First-principles data

| Crystal | Space group | Functional | Maximum principal value of the vanadium Born effective charge tensor [e] |
|---|---|---|---|
| V5O12 | P2_1/c, #14 | derived from Berry phases for the Born charges (r2SCAN+U) | 10.38 |
| Pb2V3O9 | Cc | derived from Berry phases for the Born charges (r2SCAN+U) | 5.47 |
| Magnéli phase V6O11 | - | derived from Berry phases for the Born charges (r2SCAN+U) | 7.08 |
| VCrMgO4 | Imma, #74 | derived from Berry phases for the Born charges (r2SCAN+U) | 4.57 |